DFT results

Calculations on HfIrPdZn (space group I-4m2) with r²SCAN yield a bare Drude plasma energy of 5.10 eV, a smallest principal Drude plasma energy ħω_p of 2.68 eV, a lowest plasmon energy ħω_pl of 14.56 eV, a solar absorptance at zero transmittance of 41 %, a daylight transmission at 10 nm thickness of 26 % and a hyperbolic window width of 0.00 eV.